| formula | space group | case | method | remark | result |
|---|---|---|---|---|---|
| HfBa2S2Se2 | No. 139 | (001) surface, film thickness 16.2 Å | r2SCAN meta-GGA | - | ionization energy 4.84 eV |
| Cd2GeSe4 | No. 82 | neutral antisite Cd on the Ge sublattice, 35-atom supercell | r2SCAN meta-GGA | - | mean outward NN displacement Δr around the defect 0.242 Å; maximum host-atom displacement 0.243 Å |
| ordered In0.75Al0.25As | No. 166 | substitutional Pb on the In site (site 2 of 2), sublattice concentration 1/12 | BEEF-vdW | - | electronic density of states near the Fermi level (within about 0.4 eV) 0.486 states/eV per atom |
| Co2Fe3 | No. 139 | (001) surface, film thickness 14.1 Å | BEEF-vdW | - | magnetic moment per atom 2.34 μB per atom |
| NiCo2Ru | No. 123 | - | DFT-LDA | doubtful: it includes the strain energy of another functional's geometry | ΔEf 0.21 eV per atom |
| AuPt8 | No. 139 | neutral Pt vacancy (next to 1 Au and 11 Pt), 27-atom supercell | r2SCAN meta-GGA | - | electronic density of states near the Fermi level (within about 0.4 eV) 1.372 states/eV per atom |
| Pd2Ta | No. 139 | (001) surface, film thickness 12.5 Å | optPBE-vdW | - | E_surf 2.04 J/m2 |
| IrCeSb | No. 62 | neutral Ce vacancy, 24-atom supercell | HSE06 hybrid DFT | - | calculated energy gap between occupied and unoccupied states 0.000 eV |